Formula; Symmetry; System; Method; Remark; Change in defect formation energy at -1.5% volumetric strain under hydrostatic deformation, charge state 0 [meV]; Change in defect formation energy at +1.5% volumetric strain under hydrostatic deformation, charge state 0 [meV]; Change in defect formation energy at -2% biaxial strain in the (001) plane for charge state 0 [meV]; Change in defect formation energy at +2% biaxial strain in the (001) plane for charge state 0 [meV]; Change in defect formation energy at -1% strain under uniaxial stress along [100] for charge state 0, most favorable orientation [meV]; Change in defect formation energy at +1% strain under uniaxial stress along [100] for charge state 0, most favorable orientation [meV]
beta-silicon nitride; #176; Al_Si, minimum-energy configuration at every charge state; HSE06 hybrid DFT; "the supercell may bias an open shell's anisotropy; not checked against measurements"; 120; -120; 321; -366; 24; -68